First-principles data

Compound	Method	Remark	Calculated band gap energy by the Tauc method [eV]
amorphous Si50S50	r2SCAN with HSE06's shift	a learned potential made the glass; this method failed a lab check: Tauc gap, between like materials	2.21